First-principles data

We ran DFT (PBEsol) on RbO₂Cl [Cmcm] and found that its mean electronic relative permittivity is 2.591 and its long-wavelength refractive index (mean over directions) is 1.610.
When ordered In₀.₂Al₀.₈P [R3m] (at a pressure of 3 GPa) is calculated with hybrid DFT (HSE06), the calculated band gap is 1.67 eV.
We ran vdW-DF2 on Hf5InPt4 [C2/m] and found that its density of states within about 0.4 eV of the Fermi level is 0.785 states/eV per atom.
When GaAl₂Ag₃Au₃Y₃ [Imm2] is calculated with PET-MAD-S 1.6 (machine-learned potential) (remark: without LO-TO splitting), the highest zone-center phonon is 217 cm-1.
We ran hybrid DFT (HSE06) on ZnBeGe₂As₄ [I4̄] (-0.5% uniaxial strain parallel to [110]) and found that its lowest optical phonon at the zone centre (negative if imaginary) is 90.41 cm⁻¹.
We ran PET-OMAD-S (machine-learned potential) on zinc blende CdTe and found that its bulk modulus is 41 GPa. As measured, CdTe (F-43m) has a bulk modulus of 42 GPa (zincblende).
We ran hybrid DFT (HSE06) on Rh3CuIn4 [P4/mmm] and found that its lowest optical phonon at the zone centre (negative if imaginary) is 59.78 cm⁻¹.
We ran PBEsol+D3 on ordered Mg₀.₅Zn₀.₅O [P4/mmm] (at a pressure of 5 GPa) and found that its volume is 9.1 Å³/atom.